Simulation summary

Ni₄CdP₃ (Imm2, #44) | r2SCAN | V/N: 13 Å³ per atom
zirconium nitride fluoride (ZrNF) (P2₁/c, #14) | r2SCAN | m_e* (DOS): 1.9 m₀ | effective density of states in the conduction band at room temperature: 6.8e+19 cm^-3 | energy separation to the next conduction band: 0.18 eV | hole mass: 1.0 m₀ | m_dh*: 6.2 m₀ | valence band effective density of states N_v at room temperature: 3.8e+20 cm^-3
La3Cu4Ga7 (C2/m) | r2SCAN | intraband plasma frequency: 2.99 eV | rms electron group velocity at E_F: 3.66 ×10⁵ m/s | ρ_0λ product: 22.3 ×10⁻¹⁶ Ω m² | lowest plasma frequency ω_p: 2.58 eV | max. plasma freq.: 3.55 eV | ρλ along the most favorable axis: 16.2 ×10⁻¹⁶ Ω m²
BaSn₂Te₄ (I422, #97) | r2SCAN+rVV10 | intraband plasma frequency: 3.13 eV | rms electron group velocity at E_F: 7.38 ×10⁵ m/s | ρ_0λ product: 38.4 ×10⁻¹⁶ Ω m² | lowest plasma frequency ω_p: 2.23 eV | max. plasma freq.: 4.41 eV | ρλ along the most favorable axis: 20.1 ×10⁻¹⁶ Ω m²
Y₄C₂BiSb (P6̄m2, #187) | r2SCAN | elastic stiffness C11: 141 GPa | elastic stiffness C12: 56.0 GPa | elastic stiffness C13: 57.9 GPa | elastic stiffness C33: 159 GPa | elastic stiffness C44: 45.4 GPa
LaRhPt₄ (Cmmm, #65) | r2SCAN | real relative permittivity (n² − k²) at 633 nm: -8.6 | imaginary part of the dielectric constant at a wavelength of 633 nm: 24
RbNa₂PdO₂ (Pnnm, #58) | r2SCAN | absolute value of the nuclear quadrupole coupling constant of sodium: 5.71 MHz | frequency of the uppermost Na NQR line: 2.88 MHz | zz component of the O electric-field-gradient tensor in its principal axis system: -7.51 ×10²¹ V/m² | EFG asymmetry parameter η at the O site: 0.31 | absolute value of the nuclear quadrupole coupling constant of oxygen: 4.65 MHz | frequency of the uppermost O NQR line: 1.37 MHz
BaZn2Ge2 (I4/mmm) | r2SCAN | hyperbolic window width: 0.00 eV | average interband dielectric loss factor ε″ over the 800–2500 nm band: 22
FeIr₃Al₄ (I4/mmm, #139), 193Ir Mössbauer spectrum | r2SCAN | average Mössbauer isomer shift (IS) referenced to iridium metal: -0.15 mm/s
Fe5Si (P-3m1) | r2SCAN | real relative permittivity (n² − k²) at 633 nm: -6.9 | imaginary part of the dielectric constant at a wavelength of 633 nm: 18
RbKV₂Cl₈ (R3̄, #148) | r2SCAN+U+rVV10 | electron effective mass: 16.00 m₀
RbTl₂PbBr₅ (Immm, #71) | r2SCAN+rVV10 shifted to the HSE06 gap | refractive index at 589 nm for light polarized along a: 2.16 | b-axis refractive index at 589 nm: 2.12 | n_c(589 nm): 2.24
YAu₃Ga₂ (C2/m, #12) | r2SCAN | DOS at the Fermi level: 0.29 per eV per atom
spinel cadmium manganite | r2SCAN+U | zz component of the Cd electric-field-gradient tensor in its principal axis system: -5.52 ×10²¹ V/m² | EFG asymmetry parameter η at the Cd site: 0.19 | zz component of the Mn electric-field-gradient tensor in its principal axis system: -2.93 ×10²¹ V/m² | EFG asymmetry parameter η at the Mn site: 0.57 | absolute value of the nuclear quadrupole coupling constant of manganese: 23.4 MHz | frequency of the uppermost Mn NQR line: 6.64 MHz
ScZr₄ (Imma, #74) | r2SCAN (remark: metallic, and in good metals electrons carry most of the heat) | ratio of bulk to shear moduli (K/G): 1.89 | longitudinal speed of sound: 5.01 km s⁻¹ | transverse sound velocity: 2.79 km s⁻¹ | average elastic wave velocity v_m: 3.11 km s⁻¹ | Debye temperature T_D: 323 K | minimum lattice thermal conductivity: 0.72 W/(m K)
K2Na(CO3)(HCO3)·2H2O (Pnma) | r2SCAN+rVV10 | electron effective mass along b: 0.57 m₀ | electron effective mass along [100]: 0.61 m₀ | electron effective mass along [001]: 0.64 m₀
Y₃RuZn₂ (Cmmm, #65) | r2SCAN | E_f: -0.4 eV/atom
Na₂LiHgCl₅ (Cmc2₁, #36) | r2SCAN+rVV10 | zz component of the Li electric-field-gradient tensor in its principal axis system: 0.074 ×10²¹ V/m² | EFG asymmetry parameter η at the Li site: 0.93 | absolute value of the nuclear quadrupole coupling constant of lithium: 0.072 MHz | frequency of the uppermost Li NQR line: 0.041 MHz
La₄Co₃MnO₁₂ (P1̄, #2) | r2SCAN+U | elastic stiffness C45: 0.8 GPa | elastic stiffness C46: 0.9 GPa | elastic stiffness C56: 0.8 GPa
Cu₁₃CrGe₃S₁₆ colusite | r2SCAN | Cu 3d electron count per atom (filled states): 9.7 | centroid of the occupied Cu 3d PDOS (E_F = 0): -2.26 eV | Cr 3d electron count per atom (filled states): 5.2 | centroid of the occupied Cr 3d PDOS (E_F = 0): -3.06 eV | Ge 4s electron count per atom (filled states): 1.2 | centroid of the occupied Ge 4s PDOS (E_F = 0): -10.59 eV
Sr₂Ca₆Pd (Fm3̄m, #225) | r2SCAN | elastic stiffness C11: 24.5 GPa | elastic stiffness C12: 14.3 GPa | elastic stiffness C44: 14.0 GPa
Ca₂Ni₃Ge (P6₃/mmc, #194) | r2SCAN | mean Bader atomic volume of calcium: 12.7 Å^3 | mean Bader atomic volume of nickel: 16.8 Å^3 | mean Bader atomic volume of germanium: 19.7 Å^3
NbMnCo2 (P4/mmm) | r2SCAN | E_f: -0.2 eV/atom
Sr(HF₂)₂ (Fddd, #70) | HSE06 | calculated VBM–CBM gap: 9.8 eV